We ran PBEsol on the (112̄0) face of Sr-Zn compound SrZn₃ (space group R3̄m) (4.3 Å thin film) and found that its specific surface energy is 0.87 J/m². We ran PET-OMAD-S (machine-learned potential) on KBaSb (space group P63/mmc) and found that its E_form is -0.82 eV atom⁻¹. When the point defect N(O) in OsOCl₂ (space group Immm) (1 in every 9 substituted) is calculated with r2SCAN (remark: doubtful: it includes the strain energy of another functional's geometry), the substitutional energy is 1.81 eV. When the Fe-Co-Pd-Ni compound FeCo₂PdNi₄ (space group Pmmm) is calculated with PBEsol, the magnetization M is 1.13 μ_B/atom. We ran SG4 on the (100) face of UBC (space group Cmcm) (5.4 Å thin film) and found that its vacuum work function is 3.43 eV. We ran HSE06 on the (010) face of α-PbO2-type MgF₂ (8.3 Å thin film) and found that its specific surface energy is 0.75 J/m². We ran r2SCAN on the point defect As(Sb)⁰ in La₆Sb₂AsTe₃ (space group P1̄) (36-atom supercell, elemental reference states) and found that its defect formation energy is -0.67 eV. When a (110) slab of Au₈Sb (gold antimonide) (t ≈ 13 Å, outermost Au atoms replaced with Ag) is calculated with HISS, the electronic DOS in a window of about ±0.2 eV centered on the Fermi energy is 0.261 states/eV per atom. When In4Al5GaAs8Bi2 (space group C2) is calculated with r2SCAN, the harmonic average of the effective mass of holes over crystal directions is 0.104 mₑ and the mixing energy relative to In₂Al₃As₄Bi and In₂Ga₃As₄Bi in the I4̄m2 structure is -2.306 meV per atom. When the point defect As(Sn)⁰ in CuSnAsS₄ (space group Imma) (28 atoms/cell) is calculated with HSE06, the calculated largest gap near EF is 0.672 eV and the calculated E_LUMO − E_HOMO is 0.000 eV. We ran LDA on the Hf-Zr-Ir-Zn compound HfZrIr₄Zn₂ (space group I4̄m2) and found that its electronic DOS in a window of about ±0.4 eV centered on the Fermi energy is 0.331 states/eV per atom. We ran PBEsol on the (110) surface of ZrAuIn (space group F-43m) (15.9 Å film) and found that its calculated band gap is 0.00 eV.